PBEsol predicts that In2BiSb (P-4m2) has a c44 of 20.75 GPa, a Poisson's ratio from the Hill-averaged bulk and shear moduli of 0.318, an isotropic aggregate VP of 3.072 km s⁻¹, a S-wave velocity of the polycrystalline material of 1.589 km s⁻¹ and a θD^el of 159.9 K.
PET-MAD-S 1.6 (machine-learned potential) gives Sr₂HfSe₄ (I4/mmm) a c44 of 19.53 GPa, a Poisson's ratio from the Hill-averaged bulk and shear moduli of 0.293, an isotropic aggregate VP of 4.018 km s⁻¹, a S-wave velocity of the polycrystalline material of 2.173 km s⁻¹ and a θD^el of 234.3 K.
PET-OMat-S (machine-learned potential) gives YTlSe₂ (R-3m) a c44 of 24.23 GPa, a Poisson's ratio from the Hill-averaged bulk and shear moduli of 0.256, an isotropic aggregate VP of 3.329 km s⁻¹, a S-wave velocity of the polycrystalline material of 1.906 km s⁻¹ and a θD^el of 204.0 K.
SevenNet-l3i5+D3(BJ) (machine-learned potential) predicts that Cd₄SnSiO₈ (P3m1) has a c44 of 26.03 GPa, a Poisson's ratio from the Hill-averaged bulk and shear moduli of 0.405, an isotropic aggregate VP of 4.441 km s⁻¹, a S-wave velocity of the polycrystalline material of 1.772 km s⁻¹ and a θD^el of 245.9 K.
EAM (force field) predicts that Ti₄FeNi₃ (P4/mmm) has a c44 of 92.73 GPa, a Poisson's ratio from the Hill-averaged bulk and shear moduli of 0.343, an isotropic aggregate VP of 5.588 km s⁻¹, a S-wave velocity of the polycrystalline material of 2.730 km s⁻¹ and a θD^el of 377.7 K.
EAM (force field) predicts that CoPtFe₅ (R3m) has a c44 of 35.33 GPa, a Poisson's ratio from the Hill-averaged bulk and shear moduli of 0.379, an isotropic aggregate VP of 4.181 km s⁻¹, a S-wave velocity of the polycrystalline material of 1.845 km s⁻¹ and a θD^el of 271.4 K.
SevenNet-l3i5 (machine-learned potential) predicts that BaSrCa₂Sb₂O (I4mm) has a c44 of 15.61 GPa, a Poisson's ratio from the Hill-averaged bulk and shear moduli of 0.296, an isotropic aggregate VP of 3.873 km s⁻¹, a S-wave velocity of the polycrystalline material of 2.087 km s⁻¹ and a θD^el of 224.3 K.
PET-OMat-S (machine-learned potential) predicts that Ti₂RuNi₂Ga₅ (P4/mmm) has a c44 of 84.86 GPa, a Poisson's ratio from the Hill-averaged bulk and shear moduli of 0.306, an isotropic aggregate VP of 5.250 km s⁻¹, a S-wave velocity of the polycrystalline material of 2.775 km s⁻¹ and a θD^el of 382.0 K.
PET-OMat-S (machine-learned potential) gives Pd2AuIn (P4/mmm) a c44 of 63.68 GPa, a Poisson's ratio from the Hill-averaged bulk and shear moduli of 0.343, an isotropic aggregate VP of 3.957 km s⁻¹, a S-wave velocity of the polycrystalline material of 1.937 km s⁻¹ and a θD^el of 251.3 K.
r2SCAN gives MnNi₇ (R-3m) (remark: doubtful) a c44 of 84.82 GPa, a Poisson's ratio from the Hill-averaged bulk and shear moduli of 0.291, an isotropic aggregate VP of 6.056 km s⁻¹, a S-wave velocity of the polycrystalline material of 3.287 km s⁻¹ and a θD^el of 493.0 K.
SevenNet-0 (machine-learned potential) gives Zr₃HfSb₂As₂ (P-6m2) a c44 of 53.57 GPa, a Poisson's ratio from the Hill-averaged bulk and shear moduli of 0.377, an isotropic aggregate VP of 4.065 km s⁻¹, a S-wave velocity of the polycrystalline material of 1.805 km s⁻¹ and a θD^el of 215.2 K.
PET-MAD-S 1.6 (machine-learned potential) gives CsMg₄N₂As (P4/mmm) a c44 of 7.34 GPa and a Poisson's ratio from the Hill-averaged bulk and shear moduli of 0.238.
PET-MAD-S 1.6 (machine-learned potential) gives La₂HfRh₄Pb₃ (P-4m2) a c44 of 7.10 GPa, a Poisson's ratio from the Hill-averaged bulk and shear moduli of 0.432, an isotropic aggregate VP of 3.447 km s⁻¹, a S-wave velocity of the polycrystalline material of 1.193 km s⁻¹ and a θD^el of 142.7 K.
MACE-MPA-0 (machine-learned potential) gives WPd9Au2 (I4/mmm) a c44 of 87.10 GPa, a Poisson's ratio from the Hill-averaged bulk and shear moduli of 0.338, an isotropic aggregate VP of 4.300 km s⁻¹, a S-wave velocity of the polycrystalline material of 2.128 km s⁻¹ and a θD^el of 283.5 K.
PET-OMat-S (machine-learned potential) gives MnIrCoAl (P4/nmm) a c44 of 116.5 GPa, a Poisson's ratio from the Hill-averaged bulk and shear moduli of 0.318, an isotropic aggregate VP of 5.373 km s⁻¹, a S-wave velocity of the polycrystalline material of 2.774 km s⁻¹ and a θD^el of 393.3 K.
MACE-MPA-0 (machine-learned potential) predicts that La₂RhIn₄Pb₂ (I4/mmm) has a c44 of 21.40 GPa, a Poisson's ratio from the Hill-averaged bulk and shear moduli of 0.295, an isotropic aggregate VP of 3.435 km s⁻¹, a S-wave velocity of the polycrystalline material of 1.852 km s⁻¹ and a θD^el of 204.0 K.
SevenNet-l3i5 (machine-learned potential) predicts that Ti2TeSe (P-6m2) has a c44 of 73.11 GPa, a Poisson's ratio from the Hill-averaged bulk and shear moduli of 0.272, an isotropic aggregate VP of 5.037 km s⁻¹, a S-wave velocity of the polycrystalline material of 2.821 km s⁻¹ and a θD^el of 348.6 K.
r2SCAN gives Cd₂Hg₂SeTe₃ (P3m1) a c44 of 11.17 GPa, a Poisson's ratio from the Hill-averaged bulk and shear moduli of 0.359, an isotropic aggregate VP of 2.981 km s⁻¹, a S-wave velocity of the polycrystalline material of 1.397 km s⁻¹ and a θD^el of 144.6 K.
MACE-MPA-0 (machine-learned potential) predicts that Rh3Cu2 (R-3m) has a c44 of 72.32 GPa, a Poisson's ratio from the Hill-averaged bulk and shear moduli of 0.311, an isotropic aggregate VP of 5.385 km s⁻¹, a S-wave velocity of the polycrystalline material of 2.820 km s⁻¹ and a θD^el of 394.7 K.
SevenNet-0 (machine-learned potential) gives Ba2Zn7Al (P-4m2) a c44 of 14.08 GPa, a Poisson's ratio from the Hill-averaged bulk and shear moduli of 0.370, an isotropic aggregate VP of 2.999 km s⁻¹, a S-wave velocity of the polycrystalline material of 1.364 km s⁻¹ and a θD^el of 161.9 K.
CHGNet 0.3.0 (machine-learned potential) gives MgV₂TaO₆ (R3) a c44 of 32.42 GPa, a Poisson's ratio from the Hill-averaged bulk and shear moduli of 0.360, an isotropic aggregate VP of 5.126 km s⁻¹, a S-wave velocity of the polycrystalline material of 2.396 km s⁻¹ and a θD^el of 357.5 K.
SevenNet-l3i5 (machine-learned potential) gives CrMo2C2 (R-3m) a c44 of 105.3 GPa, a Poisson's ratio from the Hill-averaged bulk and shear moduli of 0.365, an isotropic aggregate VP of 7.285 km s⁻¹, a S-wave velocity of the polycrystalline material of 3.360 km s⁻¹ and a θD^el of 504.2 K.
CHGNet 0.3.0 (machine-learned potential) predicts that MgFe₂TaO₆ (R3) (remark: not the ground state) has a c44 of 37.92 GPa, a Poisson's ratio from the Hill-averaged bulk and shear moduli of 0.345, an isotropic aggregate VP of 5.416 km s⁻¹, a S-wave velocity of the polycrystalline material of 2.635 km s⁻¹ and a θD^el of 394.0 K.
MACE-MPA-0 (machine-learned potential) gives Ge₅Si₁₀C (P3m1) a c44 of 36.65 GPa, a Poisson's ratio from the Hill-averaged bulk and shear moduli of 0.257, a hardness (Vickers, empirical estimate) of 6.518 GPa, an isotropic aggregate VP of 6.262 km s⁻¹, a S-wave velocity of the polycrystalline material of 3.580 km s⁻¹ and a θD^el of 434.8 K.
SevenNet-l3i5 (machine-learned potential) predicts that CrRu2Ni9 (P4/mmm) has a c44 of 113.9 GPa, a Poisson's ratio from the Hill-averaged bulk and shear moduli of 0.343, an isotropic aggregate VP of 5.973 km s⁻¹, a S-wave velocity of the polycrystalline material of 2.919 km s⁻¹ and a θD^el of 435.4 K.
r2SCAN+rVV10 gives Sn₂PtSe₆ (P-3m1) (cell parameters taken from Sn₂PtS₆) a c44 of 21.62 GPa and a Poisson's ratio from the Hill-averaged bulk and shear moduli of 0.320.
MACE-MPA-0 (machine-learned potential) predicts that Ba₃ScTi₂O₉ (P-3m1) has a c44 of 71.78 GPa, a Poisson's ratio from the Hill-averaged bulk and shear moduli of 0.269, an isotropic aggregate VP of 6.499 km s⁻¹, a S-wave velocity of the polycrystalline material of 3.655 km s⁻¹ and a θD^el of 506.1 K.
PET-OMat-S (machine-learned potential) predicts that V₂Ir₃Zn (P4/mmm) has a c44 of 111.2 GPa, a highest Gamma-point phonon wavenumber of the calculated cell of 283.2 1/cm, a Poisson's ratio from the Hill-averaged bulk and shear moduli of 0.307, an isotropic aggregate VP of 4.933 km s⁻¹, a S-wave velocity of the polycrystalline material of 2.602 km s⁻¹ and a θD^el of 358.9 K.
PET-OMat-S (machine-learned potential) predicts that RuAl5Cu2 (P-6m2) has a c44 of 7.92 GPa and a Poisson's ratio from the Hill-averaged bulk and shear moduli of 0.400.
LDA predicts that Li₂CdSn (Fm-3m) (cell parameters taken from Li₂CdGe) has a c44 of 70.51 GPa and a Poisson's ratio from the Hill-averaged bulk and shear moduli of 0.288.
HSE06 gives CaCrCl6 (R-3) a c44 of 18.22 GPa, a highest spin magnetic moment among all atomic sites of 2.123 μB, a Poisson's ratio from the Hill-averaged bulk and shear moduli of 0.246, an isotropic aggregate VP of 3.723 km s⁻¹, a S-wave velocity of the polycrystalline material of 2.161 km s⁻¹ and a θD^el of 244.3 K.
PET-OMat-S (machine-learned potential) gives TaNbCo₂Al₄ (P-4m2) a c44 of 45.89 GPa, a Poisson's ratio from the Hill-averaged bulk and shear moduli of 0.349, an isotropic aggregate VP of 5.100 km s⁻¹, a S-wave velocity of the polycrystalline material of 2.454 km s⁻¹ and a θD^el of 335.3 K.